Simulation summary

HSE03 gives Mg2HgSeTe2 in No. 119 a calculated smallest valence-to-conduction band gap at the same k-point of 1.410 eV.

PBE predicts that NbCr2Si6 in No. 21 (+2% biaxial strain in the (001) plane, other dimensions held) has an average nearest-neighbor distance ⟨d_NN⟩ of 2.498 Å, a minimum first-shell coordination distance d_min of Cr of 2.466 Å and a maximum distance from Cr to its first-shell neighbors of 2.734 Å.

PBEsol gives HfCr4C5 in R-3m a V/N of 9.0 Å³/atom.

PBE gives antiperovskite La3AlC (-3% biaxial strain in the (001) plane) an elastic strain energy of 20.46 meV/atom and a mean biaxial stress (tension positive) of -4.092 GPa.

PBEsol predicts that SrGa2ZrO6 in No. 155 has a ΔH_f of -2.49 eV/atom.

r2SCAN predicts that In3P2Sb in Imm2 has a direction-averaged hole mass m_h (harmonic mean) of 0.081 m0.

PBE+U gives Rb2KMnO3 in No. 12 a lattice constant a of 7.391 Å, a b of 11.49 Å, a unit-cell edge length c of 6.861 Å and a conventional-cell β of 101.6 °.

SevenNet-0 (machine-learned potential) predicts that ScPb2SbO6 in Fm-3m has an isotropic shear modulus μ (Hill approximation) of 74.13 GPa, a Hill Young's modulus E_H of 190.2 GPa, a second-order elastic constant C11 of 257.2 GPa, a second-order elastic constant C12 of 90.61 GPa, a second-order elastic constant C44 of 68.58 GPa and a Hill-averaged Poisson ratio of 0.283.